LaPtSn (P-62m) was studied in DFT (r2SCAN), where its TCR at 300 K equals 0.34 % per K, its volume resistivity at 77 K equals 12 μΩ·cm, its 8 nm wire resistivity at 300 K along the best of three axes equals 46 μΩ·cm, its current-weighted carrier mean free path ℓ (300 K) equals 10 nm, its transport relaxation time τtr (Drude model, 300 K) equals 21 fs and its κel at 300 K from the Wiedemann–Franz relation equals 13 W m-1 K-1.

Fe2TiSi (Fm-3m) was studied in DFT (r2SCAN), where its hole polaron coupling constant α equals 0.22 and its Frohlich parameter (electron) equals 0.42.